Q: What does LAK on r2SCAN geometries give for a Ga atom (bonded to 4 O at 1.81 to 1.89 Å) (the higher in coupling of 2 such) in amorphous GaZnO_x (Ga/Zn = 1/2) (non-defective cell, melt-quench realization 1) (remark: such values missed their lab check; a learned potential made the glass)?
A: The ⁷¹Ga NMR quadrupolar coupling parameter C_Q is 11.3 MHz.

Task: estimate the LC-ωPBE-D3(BJ)/SMD//B3LYP-D4 result for the aqueous oxidation of the Si-P bond of SiH2(OH)-PH2 (a cluster model of phosphorus-doped silicon) by HO2⁻ (1 M etchant, +3 explicit H2O, multi-step oxidation) (remark: this method missed its lab check).
Answer: G(reactant complex) − G(separated reactants) at 25 °C -14.9 kJ/mol, ΔG of TS1 for Si-O bond formation at 25 °C with respect to the separate reactants 25.4 kJ/mol, Gibbs energy of the addition intermediate at 25 °C measured from the isolated reactants 4.1 kJ/mol, relative free energy ΔG of transition state 2 (H transfer accompanying P–O formation and rupture of Si–P and O–O) at 25 °C with the separated reactants taken as zero 59.6 kJ/mol and Gibbs free energy change from the separated reactants to the product complex at 25 °C -407.6 kJ/mol